Computed values

When Ge incorporated on the vanadium sublattice in B2 VRu (Pm-3m) (25% Ge doping) is calculated with DFT-LDA, the density of states within about 0.4 eV of the Fermi level is 1.338 states/eV per atom, the net spin moment of the cell is 0.001 μB and the largest spin moment on one atom is 0.000 μB.